Relaxed structures from a DFT study of interstitial H in amorphous SnO2

They can include metastable forms and reference structures, such as a clean host or a free molecule. Learned potentials proposed many of the starting structures, and made any amorphous part.

A periodic cell (1 H, 104 O and 52 Sn atoms, charge +1), relaxed in r2SCAN:
157
Lattice="12.7129 0 0 0 12.7129 0 0 0 12.7129" pbc="T T T"
O 3.13 5.044 0.112
O 11.125 11.978 0.115
O 11.469 2.165 0.191
O 11.096 7.076 0.173
O 3.387 8.312 0.394
Sn 9.918 0.799 0.523
O 8.66 8.473 0.477
Sn 1.028 5.314 0.654
O 0.377 8.656 0.736
O 8.422 11.683 0.737
Sn 12.381 10.605 0.846
O 8.113 1.68 0.894
Sn 3.614 3.176 0.947
O 3.761 11.156 0.88
O 1.531 3.372 1.015
O 5.932 9.694 1.021
Sn 7.743 3.59 1.255
O 6.465 6.632 1.448
O 5.639 3.263 1.479
Sn 2.253 12.306 1.552
O 0.616 0.609 1.756
Sn 12.669 2.473 1.802
Sn 10.143 8.078 1.768
O 9.335 6.16 1.891
Sn 1.988 8.601 1.896
O 1.248 10.594 2.144
O 3.272 1.514 2.232
O 12.287 4.539 2.169
O 1.792 6.465 2.176
O 10.973 9.942 2.232
O 9.585 3.481 2.36
O 9.898 0.472 2.539
Sn 4.86 10.647 2.538
Sn 7.873 12.453 2.479
O 5.94 12.315 2.563
O 3.656 4.503 2.763
O 7.25 4.535 3.004
Sn 7.653 6.611 3.043
O 8.548 8.462 3.13
O 3.588 9.079 3.066
Sn 10.608 5.189 3.18
O 11.363 7.105 3.217
O 3.296 11.844 3.343
O 11.915 2.124 3.542
Sn 5.411 3.919 3.473
O 1.152 8.481 3.743
O 7.803 1.167 3.848
O 8.658 11.035 3.819
Sn 9.594 2.231 3.923
Sn 2.304 5.495 3.973
Sn 10.699 10.964 4.039
Sn 3.734 0.863 4.136
O 12.387 11.907 4.193
O 5.73 10.149 4.28
O 5.231 2.167 4.371
O 6.484 7.553 4.422
O 9.021 5.997 4.458
Sn 7.565 9.433 4.627
O 10.57 3.912 4.791
O 0.609 5.825 4.919
Sn 12.44 7.624 4.874
Sn 12.592 0.957 5.029
O 3.443 6.934 4.979
Sn 2.689 8.87 4.951
O 11.302 9.297 5.066
O 1.976 1.277 5.184
O 2.823 3.95 5.159
O 10.489 1.105 5.264
O 5.667 4.808 5.25
O 8.008 2.902 5.452
O 5.066 0.002 5.617
Sn 6.736 1.247 5.592
O 3.14 10.526 5.806
Sn 5.332 6.737 5.893
O 8.782 8.593 5.986
O 10.135 11.25 6.116
O 12.628 2.724 6.225
Sn 5.043 10.731 6.203
Sn 9.03 6.629 6.349
O 1.136 8.517 6.268
O 11.118 6.95 6.353
O 7.042 10.604 6.377
Sn 1.88 2.958 6.525
Sn 7.187 4.185 6.728
O 5.155 8.599 6.677
O 8.066 0.262 6.75
Sn 10.911 3.754 6.761
O 7.11 6.223 6.756
Sn 10.387 9.435 6.905
O 12.191 0.202 7.029
Sn 10.093 0.344 7.023
O 6.044 2.403 7.125
O 9.202 4.772 7.125
O 4.42 5.858 7.561
O 1.644 4.601 7.743
O 9.963 2.267 7.762
H 0.631 4.693 7.962
O 11.873 4.823 8.116
Sn 7.821 11.353 8.12
O 1.982 1.831 8.159
Sn 2.573 6.303 8.227
O 3.036 8.284 8.228
O 11.811 8.935 8.189
Sn 1.157 9.164 8.227
O 4.562 10.735 8.243
O 9.474 7.361 8.297
Sn 11.513 6.795 8.396
O 9.225 9.941 8.443
O 1.514 11.146 8.51
O 0.794 7.08 8.583
Sn 0.453 0.481 8.728
O 6.807 4.26 8.717
Sn 4.983 8.742 8.765
O 9.553 12.533 8.892
O 6.777 9.769 9.045
O 6.607 12.666 8.971
Sn 6.061 2.203 9.127
O 6.313 7.226 9.09
Sn 5.397 5.42 9.506
O 4.43 1.001 9.6
O 11.762 1.739 9.669
O 4.534 3.486 9.684
Sn 8.144 8.371 9.664
Sn 9.582 1.907 9.761
O 12.193 11.726 9.917
Sn 5.033 11.85 9.868
O 3.425 5.92 9.968
O 7.699 2.21 10.182
O 1.658 0.527 10.339
Sn 2.909 2.213 10.282
O 1.069 9.163 10.348
O 11.417 6.785 10.377
Sn 1.45 11.177 10.599
O 1.365 3.414 10.662
O 10.306 3.717 10.651
O 4.266 8.456 10.722
O 3.457 11.032 10.827
O 8.695 6.729 10.878
O 8.852 10.286 10.902
Sn 10.519 11.376 10.898
Sn 12.217 3.052 11.119
O 9.691 0.575 11.27
O 6.884 8.528 11.399
O 5.569 5.934 11.517
O 5.963 11.093 11.492
Sn 12.541 8.011 11.584
Sn 10.233 5.598 11.675
Sn 3.56 6.722 11.805
O 11.498 9.746 11.797
O 1.386 6.708 11.912
O 3.607 1.973 12.126
O 12.114 4.756 12.187
Sn 4.48 9.849 12.203
Sn 7.28 6.795 12.392
O 8.331 4.862 12.54
Sn 7.609 10.102 12.517
O 1.201 11.478 12.514

A periodic cell (1 H, 104 O and 52 Sn atoms, charge +1), relaxed in HSE06:
157
Lattice="12.7129 0 0 0 12.7129 0 0 0 12.7129" pbc="T T T"
O 3.134 5.054 0.13
O 11.483 2.164 0.196
O 11.079 7.09 0.162
O 11.097 11.977 0.158
O 3.375 8.319 0.388
Sn 9.894 0.831 0.509
O 8.661 8.505 0.491
Sn 1.03 5.319 0.666
O 0.382 8.66 0.739
O 8.392 11.707 0.735
O 8.131 1.766 0.8
Sn 12.382 10.606 0.847
O 3.761 11.163 0.878
Sn 3.617 3.184 0.966
O 5.92 9.706 0.989
O 1.54 3.401 1.069
Sn 7.74 3.626 1.246
O 6.496 6.667 1.436
O 5.636 3.279 1.489
Sn 2.256 12.296 1.556
O 0.654 0.634 1.728
Sn 12.674 2.478 1.804
Sn 10.138 8.077 1.772
O 9.339 6.174 1.906
Sn 1.985 8.596 1.897
O 1.246 10.596 2.132
O 3.286 1.524 2.243
O 12.257 4.536 2.159
O 1.793 6.46 2.186
O 10.992 9.921 2.25
O 9.548 3.5 2.39
O 9.856 0.527 2.51
Sn 4.867 10.641 2.529
Sn 7.909 12.4 2.52
O 5.985 12.267 2.559
O 3.671 4.507 2.789
O 7.222 4.566 2.985
Sn 7.654 6.62 3.043
O 8.547 8.461 3.14
O 3.577 9.093 3.057
Sn 10.597 5.187 3.184
O 11.352 7.099 3.237
O 3.318 11.86 3.326
O 11.917 2.11 3.53
Sn 5.416 3.908 3.485
O 1.154 8.48 3.745
O 8.707 11.007 3.836
O 7.803 1.137 3.861
Sn 9.573 2.229 3.921
Sn 2.329 5.498 3.982
Sn 3.72 0.87 4.14
Sn 10.737 10.906 4.072
O 12.364 11.93 4.192
O 5.747 10.134 4.269
O 5.224 2.16 4.375
O 6.496 7.543 4.437
O 9.016 5.994 4.455
Sn 7.569 9.416 4.636
O 10.565 3.904 4.789
O 0.637 5.834 4.908
Sn 12.451 7.606 4.88
Sn 2.691 8.858 4.943
Sn 12.577 0.97 5.033
O 3.465 6.94 4.964
O 11.327 9.275 5.104
O 1.966 1.283 5.178
O 2.805 3.953 5.176
O 10.48 1.117 5.261
O 5.662 4.803 5.26
O 7.976 2.902 5.434
Sn 6.729 1.238 5.592
O 5.07 12.702 5.602
O 3.166 10.504 5.781
Sn 5.338 6.733 5.905
O 8.803 8.58 5.975
O 10.171 11.235 6.131
O 12.621 2.735 6.209
Sn 5.053 10.718 6.194
Sn 9.036 6.616 6.341
O 1.155 8.506 6.267
O 11.12 6.927 6.351
O 7.043 10.579 6.379
Sn 1.861 2.96 6.526
O 8.062 0.234 6.723
Sn 7.177 4.18 6.722
O 7.117 6.213 6.745
O 5.144 8.585 6.686
Sn 10.901 3.752 6.754
Sn 10.376 9.424 6.925
O 12.181 0.232 7.037
Sn 10.082 0.34 7.009
O 6.061 2.387 7.131
O 9.188 4.758 7.104
O 4.409 5.869 7.572
O 1.643 4.606 7.748
O 9.975 2.262 7.754
H 0.645 4.698 7.96
O 11.854 4.826 8.098
Sn 7.818 11.349 8.121
O 1.959 1.837 8.151
O 11.81 8.911 8.172
Sn 1.153 9.145 8.226
O 4.569 10.723 8.234
Sn 2.574 6.3 8.253
O 9.474 7.357 8.285
O 3.031 8.274 8.261
Sn 11.512 6.788 8.39
O 9.205 9.929 8.443
O 1.476 11.116 8.514
O 0.793 7.072 8.566
Sn 0.437 0.496 8.738
O 6.773 4.261 8.699
Sn 4.979 8.737 8.768
O 9.536 12.545 8.866
O 6.587 12.645 8.949
O 6.777 9.749 9.029
Sn 6.051 2.206 9.123
O 6.301 7.219 9.088
Sn 5.389 5.42 9.514
O 4.441 1.003 9.627
Sn 8.127 8.351 9.64
O 11.763 1.754 9.675
Sn 9.592 1.898 9.743
O 4.529 3.478 9.69
O 12.183 11.748 9.941
Sn 5.019 11.843 9.853
O 3.429 5.921 9.986
O 7.71 2.202 10.123
O 1.676 0.506 10.308
Sn 2.91 2.202 10.302
O 1.041 9.157 10.346
O 11.43 6.788 10.372
Sn 1.436 11.167 10.591
O 1.353 3.366 10.687
O 10.306 3.718 10.663
O 4.287 8.453 10.735
O 3.444 11.019 10.811
O 8.711 6.744 10.874
O 8.864 10.328 10.911
Sn 10.533 11.384 10.946
Sn 12.202 3.056 11.134
O 9.728 0.586 11.259
O 6.925 8.536 11.382
O 5.578 5.954 11.512
O 5.947 11.079 11.462
Sn 12.54 8.011 11.596
Sn 10.242 5.61 11.664
Sn 3.568 6.723 11.82
O 11.512 9.755 11.816
O 1.383 6.71 11.935
O 3.599 2.002 12.14
O 12.119 4.765 12.187
Sn 4.467 9.859 12.196
Sn 7.298 6.818 12.385
Sn 7.609 10.119 12.5
O 1.19 11.473 12.504
O 8.346 4.907 12.552

A periodic cell (104 O and 52 Sn atoms), relaxed in r2SCAN:
156
Lattice="12.7129 0 0 0 12.7129 0 0 0 12.7129" pbc="T T T"
O 3.127 5.062 0.078
O 11.135 12.012 0.118
O 11.487 2.198 0.176
O 11.101 7.097 0.177
O 3.387 8.335 0.379
Sn 9.933 0.848 0.507
O 8.668 8.497 0.47
Sn 1.029 5.333 0.629
O 0.379 8.683 0.738
O 8.441 11.696 0.723
O 8.125 1.72 0.842
Sn 3.624 3.201 0.921
Sn 12.386 10.635 0.854
O 3.766 11.179 0.87
O 5.932 9.71 1.007
O 1.548 3.415 1.063
Sn 7.748 3.614 1.239
O 6.468 6.666 1.435
O 5.654 3.266 1.458
Sn 2.263 12.334 1.542
O 0.622 0.632 1.74
Sn 12.673 2.498 1.799
Sn 10.149 8.097 1.766
O 9.339 6.181 1.887
Sn 1.995 8.622 1.889
O 12.267 4.561 2.147
O 1.26 10.621 2.144
O 3.271 1.548 2.226
O 1.787 6.482 2.154
O 10.983 9.959 2.244
O 9.577 3.5 2.366
O 9.897 0.516 2.516
Sn 4.867 10.675 2.528
O 5.976 12.316 2.517
Sn 7.907 12.45 2.474
O 3.708 4.576 2.704
O 7.244 4.562 2.987
Sn 7.654 6.634 3.029
O 8.549 8.486 3.121
O 3.596 9.1 3.059
Sn 10.605 5.204 3.184
O 11.363 7.121 3.219
O 3.316 11.888 3.329
O 11.925 2.145 3.542
Sn 5.414 3.927 3.455
O 1.158 8.496 3.736
O 7.802 1.169 3.834
O 8.682 11.047 3.826
Sn 9.583 2.256 3.935
Sn 2.309 5.486 3.934
Sn 10.72 10.959 4.071
Sn 3.683 0.914 4.154
O 12.393 11.926 4.192
O 5.227 2.175 4.35
O 5.744 10.181 4.267
O 9.02 6.014 4.444
O 6.478 7.577 4.4
Sn 7.57 9.449 4.626
O 10.571 3.926 4.804
O 0.625 5.832 4.897
Sn 12.453 7.623 4.876
Sn 2.698 8.864 4.949
Sn 12.593 0.979 5.036
O 2.727 3.835 4.981
O 3.448 6.926 4.962
O 11.316 9.294 5.088
O 10.478 1.079 5.233
O 1.959 1.257 5.231
O 5.644 4.813 5.242
O 7.982 2.918 5.414
O 5.053 0.022 5.609
Sn 6.725 1.256 5.572
O 3.139 10.537 5.775
Sn 5.338 6.756 5.878
O 8.79 8.596 5.971
O 10.134 11.237 6.137
O 12.608 2.729 6.237
Sn 5.037 10.752 6.189
Sn 9.044 6.629 6.344
O 11.136 6.917 6.341
O 1.144 8.515 6.26
O 7.041 10.614 6.37
Sn 1.855 3.037 6.551
O 5.151 8.627 6.647
O 8.06 0.27 6.726
Sn 7.173 4.201 6.708
O 7.116 6.244 6.723
Sn 10.925 3.788 6.791
Sn 10.384 9.417 6.929
O 12.176 0.202 7.023
Sn 10.088 0.353 7.01
O 6.045 2.415 7.111
O 9.164 4.763 7.088
O 4.492 5.939 7.573
O 9.941 2.273 7.741
O 1.896 4.519 7.783
Sn 7.818 11.37 8.111
O 1.965 1.809 8.152
Sn 2.566 6.252 8.19
O 3.038 8.262 8.21
O 11.82 8.925 8.19
Sn 1.167 9.144 8.231
O 4.544 10.746 8.224
O 11.714 4.797 8.252
O 9.491 7.389 8.27
Sn 11.541 6.757 8.396
O 9.206 9.945 8.446
O 1.508 11.136 8.504
O 0.805 7.079 8.586
Sn 0.453 0.494 8.715
O 6.808 4.275 8.701
Sn 4.973 8.743 8.738
O 9.537 12.542 8.878
O 6.594 12.685 8.945
O 6.757 9.8 9.039
Sn 6.053 2.223 9.116
O 6.344 7.259 9.082
Sn 5.403 5.447 9.487
O 4.423 1.014 9.582
O 11.751 1.754 9.65
Sn 8.136 8.39 9.64
Sn 9.575 1.922 9.743
O 4.547 3.503 9.696
Sn 5.027 11.86 9.847
O 12.185 11.737 9.906
O 3.447 5.958 9.952
Sn 2.894 2.233 10.244
O 7.691 2.214 10.17
O 1.645 0.534 10.341
O 11.401 6.837 10.382
O 1.072 9.176 10.355
Sn 1.445 11.192 10.589
O 1.373 3.418 10.725
O 10.274 3.717 10.68
O 4.275 8.482 10.707
O 3.455 11.05 10.818
O 8.695 6.753 10.862
O 8.852 10.319 10.896
Sn 10.521 11.399 10.908
Sn 12.205 3.091 11.076
O 9.7 0.596 11.258
O 6.891 8.556 11.389
O 5.58 5.962 11.503
O 5.961 11.124 11.482
Sn 12.539 8.038 11.584
Sn 10.235 5.628 11.663
Sn 3.56 6.747 11.781
O 11.495 9.773 11.811
O 1.385 6.736 11.903
O 3.595 1.993 12.104
O 12.114 4.787 12.161
Sn 4.484 9.872 12.19
Sn 7.283 6.822 12.379
O 8.334 4.899 12.534
Sn 7.611 10.126 12.507
O 1.207 11.487 12.509

A periodic cell (1 H, 104 O and 52 Sn atoms, charge +1), relaxed in r2SCAN:
157
Lattice="12.7129 0 0 0 12.7129 0 0 0 12.7129" pbc="T T T"
O 3.075 5.009 0.052
O 11.126 11.906 0.059
O 11.119 6.997 0.203
O 3.353 8.303 0.378
O 11.118 2.244 0.504
O 8.669 8.432 0.477
Sn 9.936 0.688 0.604
Sn 0.946 5.27 0.625
O 0.353 8.62 0.719
Sn 12.386 10.575 0.807
O 8.398 11.636 0.753
O 3.763 11.172 0.895
Sn 3.558 3.166 0.955
O 1.486 3.353 1.004
O 5.913 9.679 1.032
O 8.106 1.539 1.116
Sn 7.711 3.484 1.318
O 5.604 3.199 1.509
O 6.447 6.593 1.479
O 0.525 0.516 1.551
Sn 2.217 12.281 1.574
Sn 12.614 2.402 1.752
Sn 10.14 8.063 1.786
O 9.335 6.122 1.893
Sn 1.963 8.572 1.887
O 12.175 4.571 1.997
O 1.759 6.434 2.136
O 1.227 10.556 2.145
O 10.971 9.935 2.195
O 3.206 1.498 2.256
O 9.525 3.454 2.504
Sn 7.851 12.447 2.504
O 9.956 0.175 2.633
Sn 4.848 10.644 2.554
O 5.919 12.315 2.615
O 3.659 4.54 2.712
O 7.205 4.481 3.044
O 3.575 9.063 3.048
Sn 7.66 6.556 3.058
O 8.547 8.403 3.131
Sn 10.638 5.186 3.177
O 11.343 7.112 3.242
O 3.266 11.835 3.372
Sn 5.349 3.902 3.51
O 12.639 2.413 3.681
O 1.157 8.439 3.737
O 8.595 10.972 3.794
Sn 2.267 5.478 3.943
Sn 10.669 11.157 3.877
O 7.808 1.113 3.954
Sn 3.687 0.859 4.177
Sn 9.365 2.42 4.167
O 12.411 12.001 4.184
O 5.711 10.098 4.289
O 5.212 2.142 4.403
O 6.494 7.524 4.425
O 9.02 5.957 4.482
Sn 7.572 9.405 4.614
O 10.66 3.94 4.824
O 0.577 5.831 4.887
Sn 12.424 7.649 4.887
Sn 2.694 8.847 4.932
O 3.439 6.909 4.993
O 11.324 9.365 5.006
Sn 12.686 1.029 5.055
O 2.83 3.921 5.066
O 10.565 1.276 5.224
O 5.67 4.791 5.293
O 2.07 1.254 5.378
O 7.937 2.931 5.518
Sn 6.671 1.21 5.653
O 5.037 12.685 5.66
O 3.149 10.475 5.837
Sn 5.341 6.73 5.893
O 8.836 8.624 5.988
O 10.143 11.398 5.98
Sn 5.056 10.691 6.207
O 1.148 8.496 6.261
O 7.062 10.64 6.349
O 12.673 2.758 6.402
Sn 9.057 6.661 6.361
O 11.157 6.812 6.385
Sn 1.942 3.053 6.577
O 5.213 8.586 6.689
O 8.091 0.318 6.78
Sn 10.988 3.812 6.814
Sn 7.18 4.232 6.802
O 7.137 6.253 6.771
Sn 10.438 9.613 6.801
O 12.219 0.223 7.023
Sn 10.132 0.436 6.989
O 9.236 4.791 7.118
O 6.053 2.412 7.175
O 4.497 5.908 7.605
O 9.987 2.327 7.785
O 1.821 4.573 7.789
Sn 2.567 6.296 8.137
O 11.825 8.982 8.097
Sn 7.869 11.351 8.086
O 2.044 1.852 8.22
O 3.058 8.266 8.205
Sn 1.187 9.167 8.212
O 9.455 7.388 8.343
O 4.614 10.692 8.258
O 11.788 4.814 8.399
Sn 11.502 6.901 8.417
O 9.363 10.083 8.392
O 1.535 11.156 8.502
O 0.786 7.095 8.589
Sn 0.485 0.522 8.726
O 6.839 4.267 8.778
Sn 5.018 8.697 8.767
O 9.65 12.624 8.889
O 6.862 9.707 8.99
O 6.683 12.626 9.003
O 6.331 7.188 9.149
Sn 6.135 2.192 9.17
Sn 5.367 5.401 9.523
O 4.526 0.957 9.605
O 11.904 1.927 9.612
O 4.577 3.451 9.706
Sn 8.149 8.317 9.723
Sn 9.64 1.894 9.823
Sn 5.096 11.8 9.87
O 12.213 11.804 9.925
O 3.342 5.867 9.963
Sn 2.988 2.127 10.21
O 7.741 2.187 10.246
Sn 12.235 3.806 10.151
O 1.071 9.162 10.319
O 1.682 0.545 10.358
H 2.054 4.503 10.355
O 11.39 6.772 10.389
O 1.556 3.66 10.459
O 10.204 3.824 10.504
Sn 1.466 11.178 10.577
O 4.261 8.441 10.719
O 3.483 11.038 10.818
Sn 10.512 11.362 10.843
O 8.667 6.656 10.943
O 8.856 10.216 10.88
O 9.696 0.547 11.308
O 6.871 8.487 11.428
O 5.523 5.909 11.533
O 5.986 11.04 11.495
Sn 12.534 7.994 11.562
O 11.492 9.709 11.731
Sn 10.18 5.536 11.771
Sn 3.527 6.716 11.796
O 1.35 6.661 11.871
O 12.144 4.678 11.958
O 3.546 1.995 12.1
Sn 4.46 9.846 12.216
Sn 7.238 6.744 12.422
Sn 7.615 10.059 12.533
O 1.254 11.352 12.496
O 8.296 4.757 12.6

A periodic cell (1 H, 104 O and 52 Sn atoms, charge +1), relaxed in HSE06:
157
Lattice="12.7129 0 0 0 12.7129 0 0 0 12.7129" pbc="T T T"
O 3.079 5.022 0.075
O 11.114 11.887 0.075
O 11.097 7.003 0.195
O 3.344 8.306 0.368
O 8.664 8.442 0.492
Sn 9.939 0.682 0.61
O 11.123 2.226 0.553
Sn 0.946 5.277 0.642
O 0.362 8.612 0.714
O 8.369 11.64 0.743
Sn 12.387 10.555 0.79
O 3.765 11.175 0.888
Sn 3.561 3.175 0.967
O 1.49 3.376 1.028
O 5.901 9.689 1.002
O 8.128 1.55 1.134
Sn 7.714 3.482 1.335
O 0.574 0.541 1.526
O 5.606 3.21 1.519
O 6.471 6.605 1.485
Sn 2.221 12.264 1.574
Sn 12.634 2.402 1.76
Sn 10.13 8.059 1.792
O 9.34 6.126 1.914
Sn 1.963 8.568 1.884
O 12.17 4.58 1.998
O 1.767 6.433 2.147
O 1.224 10.552 2.122
O 10.984 9.916 2.192
O 3.222 1.515 2.261
O 9.51 3.464 2.539
Sn 4.859 10.644 2.541
Sn 7.874 12.433 2.515
O 9.955 0.126 2.617
O 5.951 12.287 2.61
O 3.668 4.538 2.738
O 7.189 4.491 3.041
O 3.563 9.085 3.037
Sn 7.665 6.555 3.068
O 8.546 8.394 3.137
Sn 10.639 5.189 3.183
O 11.332 7.11 3.257
O 3.286 11.855 3.351
Sn 5.352 3.896 3.52
O 12.614 2.398 3.677
O 1.16 8.446 3.732
O 8.61 10.952 3.795
Sn 10.679 11.152 3.864
O 7.829 1.107 3.966
Sn 2.284 5.493 3.955
Sn 3.677 0.872 4.174
Sn 9.353 2.447 4.198
O 12.395 12.03 4.178
O 5.721 10.082 4.274
O 5.211 2.138 4.407
O 6.508 7.515 4.44
O 9.017 5.961 4.488
Sn 7.578 9.396 4.611
O 10.655 3.96 4.841
O 0.599 5.864 4.882
Sn 12.428 7.658 4.886
Sn 2.694 8.845 4.919
O 3.457 6.925 4.975
O 11.334 9.369 5.002
Sn 12.673 1.041 5.064
O 2.807 3.937 5.084
O 10.555 1.3 5.237
O 5.665 4.791 5.302
O 2.063 1.274 5.365
O 7.915 2.937 5.519
O 5.049 12.674 5.641
Sn 6.672 1.2 5.651
O 3.172 10.462 5.812
Sn 5.343 6.729 5.901
O 8.852 8.624 5.98
O 10.181 11.415 5.956
Sn 5.064 10.68 6.191
O 1.156 8.511 6.251
O 7.056 10.616 6.342
O 12.666 2.781 6.393
Sn 9.056 6.665 6.36
O 11.149 6.822 6.392
Sn 1.923 3.066 6.583
O 5.198 8.575 6.696
O 8.089 0.291 6.765
Sn 10.978 3.814 6.827
Sn 7.173 4.236 6.804
O 7.139 6.249 6.766
Sn 10.441 9.632 6.782
O 12.216 0.256 7.034
Sn 10.123 0.435 6.988
O 9.227 4.796 7.111
O 6.074 2.396 7.178
O 4.485 5.919 7.614
O 9.992 2.332 7.783
O 1.83 4.585 7.787
O 11.819 8.974 8.066
Sn 7.854 11.331 8.074
O 2.032 1.858 8.216
Sn 2.565 6.297 8.164
O 3.05 8.258 8.229
Sn 1.177 9.153 8.207
O 4.642 10.676 8.252
O 11.769 4.82 8.409
Sn 11.493 6.913 8.416
O 9.441 7.399 8.354
O 9.392 10.148 8.354
O 1.506 11.13 8.505
O 0.777 7.094 8.563
Sn 0.47 0.534 8.738
O 6.808 4.267 8.766
Sn 5.016 8.689 8.765
O 9.657 12.665 8.888
O 6.889 9.659 8.962
O 6.672 12.593 8.988
Sn 6.126 2.196 9.164
O 6.311 7.172 9.155
Sn 5.351 5.395 9.529
O 4.54 0.959 9.63
O 11.907 1.941 9.612
O 4.568 3.443 9.694
Sn 8.121 8.264 9.727
Sn 9.641 1.884 9.816
Sn 5.084 11.795 9.86
O 12.208 11.819 9.941
O 3.343 5.867 9.98
Sn 2.985 2.122 10.207
O 7.742 2.176 10.206
Sn 12.221 3.811 10.153
O 1.698 0.53 10.333
O 1.047 9.152 10.311
O 1.539 3.646 10.442
H 2.033 4.485 10.363
O 11.391 6.78 10.384
O 10.204 3.813 10.521
Sn 1.454 11.164 10.567
O 4.278 8.435 10.726
O 3.474 11.027 10.803
O 8.873 10.215 10.876
Sn 10.515 11.363 10.861
O 8.666 6.635 10.959
O 9.723 0.557 11.316
O 6.899 8.47 11.426
O 5.525 5.914 11.533
O 5.977 11.008 11.458
Sn 12.53 7.986 11.567
O 11.505 9.708 11.732
Sn 10.184 5.532 11.774
Sn 3.532 6.713 11.809
O 1.344 6.657 11.892
O 12.142 4.689 11.952
O 3.532 2.04 12.094
Sn 4.451 9.849 12.206
Sn 7.243 6.737 12.431
Sn 7.62 10.057 12.517
O 1.243 11.344 12.48
O 8.309 4.757 12.633

A periodic cell (1 H, 104 O and 52 Sn atoms, charge +1), relaxed in r2SCAN:
157
Lattice="12.7129 0 0 0 12.7129 0 0 0 12.7129" pbc="T T T"
O 3.091 5.009 0.065
O 11.127 11.907 0.081
O 11.112 7.01 0.203
O 3.364 8.296 0.386
O 11.147 2.24 0.488
O 8.654 8.437 0.489
Sn 9.951 0.697 0.613
Sn 0.966 5.247 0.585
O 0.349 8.615 0.735
Sn 12.384 10.57 0.817
O 8.394 11.633 0.76
Sn 3.601 3.163 0.942
O 3.753 11.159 0.893
O 5.908 9.684 1.028
O 8.126 1.54 1.107
O 1.524 3.364 1.074
Sn 7.75 3.487 1.291
O 5.664 3.155 1.494
O 6.464 6.59 1.481
O 0.541 0.532 1.603
Sn 2.22 12.284 1.559
Sn 12.621 2.419 1.762
Sn 10.141 8.059 1.784
O 9.347 6.128 1.907
Sn 1.97 8.581 1.881
O 12.2 4.575 2.03
O 1.762 6.412 2.142
O 1.233 10.553 2.143
O 3.241 1.499 2.243
O 10.972 9.919 2.213
O 9.554 3.432 2.498
Sn 7.838 12.453 2.498
O 9.945 0.17 2.642
O 3.807 4.587 2.64
Sn 4.844 10.64 2.554
O 5.905 12.317 2.611
O 7.258 4.478 3.027
Sn 7.663 6.565 3.063
O 8.559 8.406 3.149
O 3.572 9.052 3.054
Sn 10.628 5.165 3.179
O 11.367 7.084 3.275
O 3.26 11.829 3.362
Sn 5.43 3.862 3.493
O 12.489 2.375 3.683
O 1.161 8.4 3.739
Sn 2.409 5.463 3.832
O 8.568 10.976 3.806
O 7.795 1.118 3.947
Sn 10.627 11.156 3.886
Sn 3.681 0.854 4.162
Sn 9.374 2.406 4.168
O 12.383 11.957 4.194
O 5.701 10.098 4.294
O 5.209 2.13 4.414
O 6.491 7.519 4.436
O 9.021 5.953 4.482
Sn 7.56 9.399 4.632
O 2.744 3.783 4.844
O 10.64 3.942 4.853
O 0.672 5.849 4.889
O 3.462 6.877 4.947
Sn 12.388 7.724 4.894
Sn 2.703 8.814 4.938
Sn 12.649 0.992 5.047
O 11.283 9.389 5.027
O 10.53 1.235 5.238
O 2.035 1.215 5.341
O 5.661 4.771 5.281
O 7.929 2.925 5.508
Sn 6.66 1.202 5.659
O 5.021 12.678 5.659
H 0.921 5.551 5.818
O 3.131 10.452 5.833
Sn 5.343 6.708 5.91
O 8.831 8.602 5.994
O 10.102 11.375 6.017
Sn 5.038 10.688 6.214
O 1.142 8.442 6.261
O 12.648 2.741 6.377
Sn 9.068 6.639 6.361
O 11.201 6.768 6.362
O 7.045 10.617 6.373
Sn 1.921 3.04 6.484
O 5.182 8.57 6.688
O 8.06 0.299 6.786
Sn 7.18 4.212 6.811
O 7.141 6.232 6.765
Sn 10.402 9.599 6.842
Sn 10.963 3.776 6.851
O 12.195 0.207 7.019
Sn 10.099 0.415 7.009
O 9.231 4.779 7.134
O 1.671 4.909 7.134
O 6.048 2.413 7.181
O 4.483 5.854 7.598
O 9.927 2.305 7.785
O 11.825 8.946 8.081
Sn 7.832 11.354 8.122
O 2.028 1.942 8.153
Sn 2.562 6.249 8.218
O 3.047 8.236 8.204
Sn 1.188 9.145 8.227
O 9.479 7.366 8.32
O 4.586 10.699 8.261
O 11.802 4.779 8.408
Sn 11.514 6.855 8.421
O 9.302 10.026 8.425
O 1.518 11.132 8.488
O 0.789 7.079 8.648
Sn 0.47 0.551 8.703
O 6.872 4.26 8.788
Sn 4.998 8.707 8.777
O 9.596 12.583 8.898
O 6.829 9.722 9.012
O 6.618 12.646 8.993
O 6.341 7.207 9.124
Sn 6.109 2.19 9.185
Sn 5.415 5.415 9.528
O 4.457 1.012 9.615
O 11.836 1.886 9.575
O 4.593 3.491 9.707
Sn 8.154 8.338 9.704
Sn 9.632 1.901 9.837
Sn 5.021 11.849 9.874
O 12.198 11.805 9.913
O 3.438 5.915 9.957
Sn 2.921 2.265 10.219
Sn 12.304 3.74 10.19
O 1.695 0.559 10.284
O 7.728 2.173 10.256
O 1.531 3.701 10.319
O 1.06 9.173 10.332
O 11.385 6.783 10.396
O 10.244 3.814 10.509
Sn 1.437 11.2 10.565
O 4.258 8.448 10.723
O 3.446 11.037 10.824
O 8.676 6.676 10.928
O 8.854 10.235 10.894
Sn 10.513 11.369 10.862
O 9.701 0.55 11.318
O 6.874 8.502 11.419
O 5.555 5.923 11.544
O 5.957 11.06 11.479
Sn 12.538 7.996 11.568
Sn 10.202 5.54 11.743
O 11.492 9.713 11.748
Sn 3.537 6.703 11.8
O 1.367 6.689 11.895
O 12.145 4.68 11.986
O 3.531 2.004 12.091
Sn 4.456 9.849 12.206
Sn 7.261 6.77 12.424
Sn 7.601 10.073 12.526
O 1.23 11.387 12.492
O 8.332 4.773 12.591
